Computed values

Compound & Symmetry & Functional & Result \\
\hline
Al₂Pt₆Ca₃ & #229 & DFT (r2SCAN) & net spin moment (with spin-orbit coupling) 0.29 μB per formula unit \\
InAu₆Pd & #38 & DFT (r2SCAN) & electrons per atom (filled shells, Pd 4d) 9.5; band centre from the Fermi level (filled shells, Pd 4d) -2.43 eV; electrons per atom (filled shells, Au 5d) 9.7; band centre from the Fermi level (filled shells, Au 5d) -4.46 eV; electrons per atom (filled shells, In 5s) 1.3; band centre from the Fermi level (filled shells, In 5s) -6.23 eV \\
ZnNi₅Sc₆ & #65 & DFT (r2SCAN) & nearest neighbours (Sc–Ni) 2.70 Å; nearest neighbours (Sc–Zn) 2.78 Å \\
C₃H₁₂Li₂N₆O₇S & #15 & r2SCAN+rVV10 & gap slope with pressure 134 meV/GPa; calculated gap slope with log volume -3.36 eV; calculated least direct gap slope with log volume -3.43 eV; hydrostatic bulk modulus 25.1 GPa \\
Al₃PdSr₃Si₂ & #189 & DFT (r2SCAN) & unscreened plasma energy of free electrons 2.86 eV; least unscreened plasma energy over polarisations 1.81 eV; lowest plasmon 13.00 eV; sunlight absorbed by an opaque piece 48 %; daylight through a 10 nm film 21 %; width of hyperbolic range 0.06 eV \\
MgHBr & #61 & r2SCAN+rVV10 & hole mass (along a) 0.85 m_e; hole mass (along b) 2.9 m_e; hole mass (along c) 3.4 m_e \\
In₅LaSr₄ & #123 & DFT (r2SCAN) & energy of formation -0.56 eV per atom \\
C₈H₅Br₂NO₄ & #14 & r2SCAN+rVV10 & nearest neighbours (C–H) 1.08 Å; nearest neighbours (C–O) 1.21 Å; nearest neighbours (O–N) 1.23 Å; nearest neighbours (C–C) 1.38 Å; nearest neighbours (C–Br) 1.88 Å \\